{"formula": "am-InGaZnO4", "case": "O atom (neighbours Zn at 1.87 Å (which has 4 O), Zn at 1.87 Å (3 O), In at 2.05 Å (5 O); 2.54 Å from the defect) at an O vacancy (charge +2; the missing O was bonded to 1 In, 1 Ga and 1 Zn; nearest metals In at 2.1 Å, Zn at 2.2 Å, Ga at 2.4 Å, Zn at 2.9 Å and Zn at 3.0 Å)", "xc": "LAK ΔSCF on r2SCAN geometries", "remark": "not checked against measurements; a learned potential made the glass; without the cell's charged background, about 0.2 eV higher per unit of positive charge", "EB(O 1s) − ⟨EB(O 1s, defect-free film)⟩ [eV]": -0.32}